First-principles data

When Ag2AuMg3 [#123] is calculated with PBEsol, the E_form is -0.37 eV per atom. We ran r2SCAN on AlAs3Ga4Sb2 [#44] and found that its E_form is -0.35 eV per atom. We ran MACE-MPA-0 (machine-learned potential) on Ir6MnRh [#69] and found that its E_form is -0.07 eV per atom. When LiMgPtSb [#216] is calculated with MACE-MPA-0 (machine-learned potential), the E_form is -0.60 eV per atom. When C5H9NO3S [#1] is calculated with PBEsol+D3(BJ), the E_form is -0.57 eV per atom. When HfSe6Ti2 [#163] is calculated with rev-vdW-DF2, the E_form is -1.21 eV per atom. When CdHg4SeTe4 [#44] is calculated with PET-OMAD-S (machine-learned potential), the E_form is -0.19 eV per atom. When Fe2Na6O5 [#8] is calculated with PBEsol, the E_form is -1.27 eV per atom. We ran PBEsol on Sr2NiSeO6 [I4/m] (remark: not the ground state) and found that its E_form is -1.75 eV per atom. We ran PBEsol on Al3InPSb3 [#25] and found that its E_form is -0.15 eV per atom. When Fe2Co5Ni3 [P3m1] is calculated with r2SCAN, the E_form is 0.01 eV per atom. When MoMn2Ga [Fm-3m] is calculated with PBEsol, the E_form is -0.10 eV per atom. When GaLi2Se4Tl [#121] is calculated with vdW-DF2 (remark: doubtful: it includes the strain energy of another functional's geometry), the E_form is -0.79 eV per atom. When MoB4 [Immm] is calculated with optB88-vdW, the E_form is -0.15 eV per atom. When Ga2In2STe3 [#156] is calculated with rev-vdW-DF2, the E_form is -0.36 eV per atom. We ran HSE06 on CaFeP2Rh [#119] (remark: doubtful: it includes the strain energy of another functional's geometry) and found that its E_form is -0.74 eV per atom. When InNTi2 [#160] is calculated with MS2 (remark: doubtful: it includes the strain energy of another functional's geometry), the E_form is -1.12 eV per atom. When Cu6IrNi [#123] is calculated with PBEsol, the E_form is 0.08 eV per atom. We ran LDA on LaTiZr6 [#187] (remark: doubtful: it includes the strain energy of another functional's geometry) and found that its E_form is 0.18 eV per atom. We ran optPBE-vdW on CoGa2Gd [#65] (remark: doubtful: it includes the strain energy of another functional's geometry) and found that its E_form is -0.52 eV per atom. We ran r2SCAN on Au3Ti [#221] and found that its E_form is -0.15 eV per atom. When ClCr2IS2 [#25] is calculated with rev-vdW-DF2, the E_form is -0.87 eV per atom. When Sr2Sc2O5 [P4/mmm] is calculated with HSE06, the E_form is -3.28 eV per atom. We ran r2SCAN on AuIO2Sr2 [#166] and found that its E_form is -2.15 eV per atom.